Calculated properties

[HSE] Zn3MgS2Se2 (R3m): calculated width of the largest electronic gap close to EF = 2.651 eV, calculated highest occupied to lowest unoccupied eigenvalue gap = 2.651 eV